DFT results

Calculations on the oxidation of the Ge–H bond in the germanium cluster model GeH(GeH₃)₂-H by HO₂⁻ in water (3 further explicit waters, etchant at 1 mol/L, one-step oxidation) with ωB97M-V/SMD//B3LYP-D4 (remark: this method missed its lab check; probably too high, as this functional overestimates saddles with a long O-O bond) yield a ΔG(separated reactants → TS, 25 °C) for concerted formation of Ge–O and H–O and cleavage of Ge–H and O–O of 133.5 kJ/mol.
Calculations on an unsupported (-201) thin film of β-phase (C2/m) Ga₂O₃ with a thickness of 6 cation layers (indexed on a 12.2 × 3.0 × 5.8 Å cell, 2×1 cell, with 6 H2O taken up on each face per 45 Å² cell) with PBEsol on r2SCAN+rVV10 geometries (remark: not checked against measurements; some molecules are loosely bound and turn easily; sensitive to the arrangement of H) yield an absolute vacuum-level difference between the two surfaces of 0.01 eV.
Calculations on phosphorus replacing nitrogen paired with fluorine at an interstitial site (P_{N}–Fᵢ) in wurtzite GaN (charge 0, spin 1/2, about Cs symmetry, nucleus: P with 1 F at 2.07 Å and 4 Ga at 2.25 to 2.35 Å, part of the defect and with the most spin) with PBEsol on HSE06 geometries (remark: this charge is never the stable one; the isotropic part lacks core polarization; in a test radical the isotropic part was over 25% off the all-electron value) yield a ³¹P Fermi contact hyperfine constant of 218 MHz and a dipolar ³¹P hyperfine coupling T (A∥ = A_iso + 2T) of 147 MHz.
Calculations on gaseous Hf(C2H5)F3 with ωB97X-D3(BJ) yield a μ of 1.25 D.